{"compound": "CrRuAs", "space_group": "Pnma, no. 62", "method": "DFT-r2SCAN", "elastic tensor component C44 [GPa]": 83.6, "elastic tensor component C55 [GPa]": 98.5, "elastic tensor component C66 [GPa]": 79.7}